According to mTASK, trigonal MoPt2Se4Te2 (space group P-3m1) has a magnetization M of 0.28 μB/atom.
According to AM05, tetragonal GeInMn2 (space group I4mm) (remark: doubtful: the result may owe much to the strain of another method's geometry) has a magnetization M of 1.50 μB/atom.
At the LDA (VWN) level, tetragonal AgNiPtZn (space group I-4m2) (in the MgPtNiZn lattice) shows a magnetization M of 0.00 μB/atom.
At the DFT-PBEsol level, SrGdZn2Ga2 (space group P-3m1) shows a magnetization M of 1.17 μB/atom.
At the r²SCAN+rVV10 level, monoclinic MnTa2O6 (manganese tantalate) (space group C2/m) (in the MnV2O6 lattice) shows a magnetization M of 0.56 μB/atom.
According to AM05, orthorhombic Ga2InMn2 (space group Cmmm) (remark: not the ground state) has a magnetization M of 1.12 μB/atom.
According to DFT-PBEsol, tetragonal MnNa2SnTe4 (space group P-4) has a magnetization M of 0.00 μB/atom.
According to B1WC, tetragonal MnSe2Zn (space group P-4m2) has a magnetization M of 0.00 μB/atom.
At the DFT-PBEsol level, cubic CoFePbTa (space group F-43m) shows a magnetization M of 0.50 μB/atom.
At the LDA (VWN) level, tetragonal FeIr2Rh (space group I-4m2) shows a magnetization M of 0.67 μB/atom.
According to OFR2, rhombohedral CrF6Sb (space group R-3) (+1.5% shear, axes [1-100] and [0001]) has a magnetization M of 0.38 μB/atom.
According to AM05, K3Co2BiO6 (space group C2/m) (remark: not the ground state) has a magnetization M of 0.50 μB/atom.
At the DFT (LDA) level, MnFe2Ni (space group I4/mmm) (+2% biaxial strain in the (001) plane) (remark: doubtful) shows a magnetization M of 0.50 μB/atom.
According to TASK, trigonal CuF6MgNa (space group P312) has a magnetization M of 0.22 μB/atom.
According to WC, cubic AlMn3 (space group Fm-3m) (remark: not the ground state) has a magnetization M of 1.50 μB/atom.
At the rev-vdW-DF2+SOC level, cubic Ba2O6RuSc (space group Fm-3m) (remark: not the ground state) shows a magnetization M of 0.27 μB/atom.
According to DFT (LDA), CrPt5 (space group P4/mmm) has a magnetization M of 0.12 μB/atom.
At the r²SCAN+rVV10 level, tetragonal FeNiPt2 (space group P4/mmm) (-0.5% (001) biaxial strain) shows a magnetization M of 1.28 μB/atom.
At the PBEsol+SOC level, tetragonal Bi2BrO4Sm (space group P4/mmm) shows a magnetization M of 0.62 μB/atom.
According to DFT-PBEsol, rhombohedral CrHf2Mn3 (space group R-3m) (uniaxial strain ε = -1.5% along [1-100]) has a magnetization M of 0.30 μB/atom.
According to LDA (VWN), cubic InMnPd2 (space group Fm-3m) (at a pressure of 10 GPa) has a magnetization M of 1.01 μB/atom.
According to DFT-HSE06, L12 Fe3Pt (space group Pm-3m) (-1.2% biaxial strain in the (110) plane) has a magnetization M of 2.47 μB/atom. Experimentally, unstrained Fe3Pt (Cu3Au type, Pm-3m) has a saturation moment per atom of 2.24 μB (0 K, ordered state).
According to BEEF-vdW, BaTiMnP2O (space group Pmmm) has a magnetization M of 0.51 μB/atom.
According to DFT-r2SCAN, tetragonal Al3CoRh2 (space group P4/mmm) has a magnetization M of 0.08 μB/atom.